RPBE//r2SCAN+rVV10 predicts that the reaction MoO2(acac)2 → MoO2(acac)* + acac* (MoO2(acac)2 = bis(acetylacetonato)dioxomolybdenum) on TiN (100), bare (surface cell area 1.78 nm²) (remark: r2SCAN+rVV10 missed its lab check on barriers; a higher saddle may lie on the way; crowded by its periodic images; the adsorbed molecule has a nearly broken bond; the saddle may be that of another motion) has an energy barrier with respect to the adsorbed state of 0.65 eV.

r2SCAN+rVV10 predicts that the reaction C6H4N3* + H2O → benzotriazole + OH* at a full inhibitor layer of benzotriazole (bound by benzotriazole + OH* → C6H4N3* + H2O; 4.2 per nm²) on amorphous HfO2 with 6.7 OH per nm² (1.19 nm² cell) (remark: this method missed its lab check on layers' densities and losses; one patch of a glass that a learned potential made) has an energy barrier with respect to the adsorbed state of 0.29 eV, a transition-state energy referenced to the reactants at infinite separation of -0.79 eV, a ΔE_r for forming the adsorbed products from the non-interacting reactants of -0.83 eV, a reaction energy including product desorption, relative to the separated reactants of 0.21 eV and an E_des of the gaseous product of 1.04 eV.